Computed values

* Σ13 (111) twist grain boundary in fcc Ir: RPBE (remark: not checked against measurements) work of separation into two free surfaces 3.38 J/m2